We ran MACE-MPA-0 (machine-learned potential) on tetragonal RuNi$_8$ [No. 139] and found that its polycrystalline shear modulus in the Voigt-Reuss-Hill approximation is 97.89 GPa, its VRH Young's modulus is 255.0 GPa, its second-order elastic constant C$_{11}$ is 369.4 GPa, its second-order elastic constant C$_{12}$ is 101.6 GPa, its second-order elastic constant C$_{13}$ is 173.9 GPa and its second-order elastic constant C$_{33}$ is 300.2 GPa.
When monoclinic ordered Hf$_{0.5}$Zr$_{0.5}$I$_2$Cl [No. 5] ((001)-plane biaxial strain: -1%) is calculated with rev-vdW-DF2, the strain-induced change in total energy is 0.698 meV per atom and the average in-plane stress (tensile positive) is -0.254 GPa.